{"compound": "bixbyite diindium trioxide", "space_group": "Ia-3", "system": "vacancy–Sn complex (Vac_In–Sn_In)", "method": "PBE0", "remark": "the host may rearrange around Sn_In–v_In(+2); the host may rearrange around Sn_In–v_In(+1)", "transition level above valence band (+2/+1) [eV]": 0.97}
{"compound": "BaBiBS4", "space_group": "C2/m", "system": "Pb replacing Bi (Pb_Bi), in the growth that favours it most", "method": "r2SCAN with HSE06 band edges", "formation energy with Fermi level at valence band top (charge +1) [eV]": -0.50, "formation energy with Fermi level at valence band top (charge -1) [eV]": 1.30}
{"compound": "Ga2Al4O9", "space_group": "P-3c1", "method": "DFT-r2SCAN", "calculated least direct gap [eV]": 5.62}
{"compound": "AgCuPO4 (010) surface", "space_group": "Pbca", "system": "top layer AgCuO2, then O, from the bulk band edges", "method": "DFT-HSE06", "electron affinity [eV]": 4.63}
{"compound": "RbYS2", "space_group": "R-3m", "system": "F on S's site, in the growth that favours it most", "method": "r2SCAN+rVV10 with HSE06 band edges", "formation energy with Fermi level in mid gap [eV]": -0.35}
{"compound": "hafnium zirconate", "system": "interstitial Zn diffusion, ordered ferroelectric, charge state 0", "method": "RPA+ on r2SCAN's orbitals", "remark": "this method missed its lab check", "migration barrier (along [1 0 0]) [eV]": 1.67}
{"compound": "SrPtIn", "space_group": "Pnma", "system": "gold dissolved at low concentration", "method": "DFT-r2SCAN", "remark": "it replaces Pt; with a chemical potential of -1.48 eV for the replaced atom", "heat of solution from its element [eV]": -1.06}
{"compound": "Ir1−xPdx (x = 0.508)", "space_group": "Fm-3m", "system": "randomly mixed alloy", "method": "DFT-r2SCAN", "volume [Å³/atom]": 14.5}
{"compound": "Ti4Zn3Ga (001) surface", "space_group": "Pmmm", "system": "top layer TiGa, then TiZn", "method": "DFT-r2SCAN", "work function [eV]": 4.10}
{"compound": "Ti3W", "space_group": "P21/m", "system": "(20-3) surface, ending in Ti3W over Ti3W", "method": "DFT-r2SCAN", "tensile surface stress averaged over directions [N/m]": 1.2}
{"compound": "anglesite (PbSO4)", "space_group": "Pnma", "system": "(001) surface, ending in 2 O over S", "method": "DFT-r2SCAN", "surface energy [J/m2]": 0.40}
{"compound": "Zn2SiO4", "space_group": "I-42d", "system": "interstitial O", "method": "r2SCAN with HSE06 band edges", "remark": "further charges may be stable", "zero phonon line (hole capture at charge -2) [eV]": 3.10, "relaxation energy (hole capture at charge -2) [eV]": 0.85, "mean phonon energy (hole capture at charge -2) [meV]": 55, "lower bound on the Huang Rhys factor (hole capture at charge -2)": 15.5, "classical barrier to nonradiative capture (hole capture at charge -2) [eV]": 1.49, "emission peak if radiative (hole capture at charge -2) [eV]": 2.25}
{"compound": "ZnSO4", "space_group": "Pnma", "system": "(100) surface, ending in half a plane of Zn over 3 O", "method": "DFT-r2SCAN", "outer atoms move out from slab middle (Zn) [Å]": -1.01}
{"compound": "GeS2", "space_group": "P42/nmc", "system": "Ni on Ge's site", "method": "DFT-HSE06", "remark": "further charges may be stable", "transition level above valence band (0/-1) [eV]": 0.86, "transition level below conduction band (0/-1) [eV]": 1.40, "transition level above valence band (-1/-2) [eV]": 1.40, "transition level below conduction band (-1/-2) [eV]": 0.86}
{"compound": "lanthanum pyrosilicate", "space_group": "P1", "system": "Al replacing Si (Al_Si), site 1a at 0.58 0.44 0.36", "method": "r2SCAN with HSE06 band edges", "unpaired electrons (charge +2)": 1, "unpaired electrons (charge +1)": 0.00, "unpaired electrons (charge 0)": 1, "unpaired electrons (charge -1)": 0.00}
{"compound": "Cu2CdSiSe2S2 (100) surface", "space_group": "C2", "system": "top layer half a plane of Cu, then SeS, from the bulk band edges", "method": "DFT-r2SCAN", "ionization energy [eV]": 4.89}